Computed values

Calculations on ordered Cd0.5Zn0.5Se (space group P63mc) (-3% biaxial strain in the (0001) plane) with DFT-PBEsol yield an atomic volume of 24 Å³/atom. Calculations on Co3 Ru1 Si8 (space group Cmmm) (-2.25% biaxial strain in the (001) plane) with DFT-PBEsol yield a density of states within about 0.4 eV of the Fermi energy of 0.381 states/eV per atom and an average in-plane normal stress (+ tensile, − compressive) of -6.734 GPa.